{"formula": "rhombohedral RuNi", "sg": "No. 166", "xc": "HSE", "theoretical band gap Eg [eV]": 0.00}